{"formula": "ordered ZnSe0.5Te0.5", "sg": "P3m1", "case": "neutral Zn vacancy (next to 1 Se and 3 Te), 36-atom cell", "xc": "HSE06 hybrid DFT", "remark": "doubtful: differences from other cells or methods may come from unequal k-meshes, smearings or other settings", "theoretical max. energy gap near EF [eV]": 0.943, "theoretical energy of the lowest unoccupied state relative to the highest occupied state [eV]": 0.370, "M_tot per cell [μB]": 2, "maximum site-projected spin moment [μB]": 0.264, "experimental value": "undoped ZnSe0.5Te0.5 (alloy, F-43m): band gap = 2.3 eV"}